DFT results

Compound; Space group; System; Theory; Remark; Result
AlBGa3P5; R3m, no. 160; -1.5% uniaxial deformation along [11-20]; r2SCAN meta-GGA; -; lowest zone-centre optic mode frequency (negative when imaginary) 64.45 1/cm
MgS4V2; C2/m, no. 12; -; r2SCAN meta-GGA; doubtful: a missing or small moment may come from starting with too little spin, or none; volume per atom 16.6 Å^3/atom
TaAu2; P6/mmm; -; DFT (PBEsol); -; incompressibility 218 GPa
BrFK2; R-3m, no. 166; -; SG4; -; theoretical bandgap 4.18 eV